Q: What does r²SCAN+rVV10 give for the reaction O-H* + MoO2Cl2 → O-MoO2Cl* + HCl at a full inhibitor layer of butanethiol (bound by BuSH + OH* → C4H9S* + H2O; 3.3 per nm²), less one molecule per cell, on amorphous HfO2 with 6.7 OH per nm² (1.19 nm² cell) (remark: not checked against measurements; one patch of a glass that a learned potential made)?
A: The ETS relative to the separated reactants is -0.69 eV, the activation barrier from the adsorbed state is 0.50 eV, the inhibitor-induced shift in transition-state energy (inhibited minus uninhibited surface, each at its best site) is 0.42 eV, the ΔE, separated reactants → adsorbed products is -0.88 eV and the overall energy change of reaction from isolated reactants to isolated products is -0.46 eV.